Calculated properties

ordered La2AsTe0.5S0.5 (space group Imma), (110) face, 15.3-Å-thick slab; HISS; work function: 2.67 eV
BaPd2Au (space group R-3m), (10-10) surface, 5.3 Å film; DFT-r2SCAN; work function: 3.37 eV
Cu2SrAsSb (space group P4/nmm), (100) face, 4.4-Å-thick slab; DFT-HSE06; work function: 4.08 eV
Ti3Se4 (space group C2/m), (010) surface, 6.9 Å film; DFT-PBEsol; work function: 4.89 eV
RuTa2Sc (space group Immm), (100) face, 9.5-Å-thick slab; DFT-PBEsol; work function: 3.62 eV
SnCuAg (space group F-43m), (110) face, 4.3-Å-thick slab; DFT-HSE06; work function: 4.20 eV
Ni2ZrMg, (010)-oriented slab, roughly 10 angstroms thick, using the ordered phase's crystallographic axes, outermost magnesium atoms replaced by indium; HSE12s; work function: 4.04 eV
Bi3Y6TeSe2 (space group C2/m), (010) face, 6.4-Å-thick slab; DFT-HSE06; work function: 3.22 eV